Compound; System; Theory; Result
PH3 adsorption complex on clean Al(111); molecular adsorption, coverage 0.91 nm⁻²; RPBE; shortest bond length between an P atom of the adsorbate and an Al atom of the surface 2.65 Å
atomic P adsorbed on Al-terminated θ-CuAl2(001); -; rev-vdW-DF2; closest P(ads)–Al(surf) contact 2.34 Å
P2 on Al-terminated gamma-TiAl(110); -; rev-vdW-DF2; "closest P(ads)–Al(surf) contact 2.41 Å; closest P(ads)–Ti(surf) contact 2.62 Å; P-P bond length of the adsorbed species 2.30 Å"